compound; space group; functional; result
cubic Ag3 Br12 Cs4 Np1; Im-3m; r²SCAN+U; "⟨V_Bader⟩(Cs) 40.5 Å^3; ⟨V_Bader⟩(Ag) 19.1 Å^3; ⟨V_Bader⟩(Np) 19.1 Å^3; ⟨V_Bader⟩(Br) 38.1 Å^3"
tetragonal Pd3 Te1; I-4; DFT-r2SCAN; "⟨V_Bader⟩(Pd) 17.0 Å^3; ⟨V_Bader⟩(Te) 18.7 Å^3"
triclinic Li6 O6 Re1; P-1; DFT-r2SCAN; "⟨V_Bader⟩(Li) 3.0 Å^3; ⟨V_Bader⟩(Re) 9.3 Å^3; ⟨V_Bader⟩(O) 15.5 Å^3"
cubic perovskite CsCaF3; Pm-3m; DFT-r2SCAN; "⟨V_Bader⟩(Cs) 32.6 Å^3; ⟨V_Bader⟩(Ca) 11.5 Å^3; ⟨V_Bader⟩(F) 16.0 Å^3"
tetragonal Au1 La1 Rh1 Si2; I-4m2; DFT-r2SCAN; "⟨V_Bader⟩(La) 20.5 Å^3; ⟨V_Bader⟩(Rh) 19.3 Å^3; ⟨V_Bader⟩(Au) 21.5 Å^3; ⟨V_Bader⟩(Si) 15.6 Å^3"
tetragonal La1 Mg4 Sr3; P4/mmm; DFT-r2SCAN; "⟨V_Bader⟩(Sr) 25.5 Å^3; ⟨V_Bader⟩(La) 34.8 Å^3; ⟨V_Bader⟩(Mg) 43.3 Å^3"
Ca2MnO4; Cmce; r²SCAN+U; "⟨V_Bader⟩(Ca) 11.5 Å^3; ⟨V_Bader⟩(Mn) 6.4 Å^3; ⟨V_Bader⟩(O) 12.8 Å^3"
La8CoIr2; C2/m; DFT-r2SCAN; "⟨V_Bader⟩(La) 32.8 Å^3; ⟨V_Bader⟩(Co) 27.5 Å^3; ⟨V_Bader⟩(Ir) 35.7 Å^3"